Formula; Space group; System; Functional; Remark; Result
MoFe4; I4/m, No. 87; -; MACE-MPA-0 (machine-learned potential); -; bulk modulus 196 GPa
RhCu2Mg3; P4/mmm, No. 123; -; MS-B86bl; -; volume 15 Å³ per atom
RbBaSb; P63/mmc; -; DFT (LDA); -; "elastic constant C44 13.00 GPa; Poisson's ratio (Hill average) 0.308; longitudinal speed of sound in a polycrystal 2.879 km/s; transverse speed of sound in a polycrystal 1.516 km/s; elastic Debye temperature 150.2 K"
Ni3In2Sn; P6/mmm, No. 191; -; DFT-r2SCAN; -; lowest optical phonon at the zone centre (negative if imaginary) 87.83 cm⁻¹
NiCuAs2; P-3m1, No. 164; -; GAM; without LO-TO splitting; highest zone-center phonon frequency 240 cm⁻¹
CrAlGa3; R-3m, No. 166; -; DFT-HSE06; doubtful; density of states within about 0.4 eV of the Fermi level 0.096 states/eV per atom
AlB4N3P2; R3m, No. 160; biaxial ε∥ = -1%, (0001) plane; DFT-r2SCAN; -; "lattice constant a 2.931 Å; lattice constant c 36.17 Å; density 3.224 g/cm³; mean distance to the nearest neighbour 1.712 Å; shortest distance from B to its first shell of neighbours 1.537 Å; longest distance from B to its first shell of neighbours 1.955 Å"
CuInGeS4; I-4; -; optB88-vdW; -; volume 23 Å³ per atom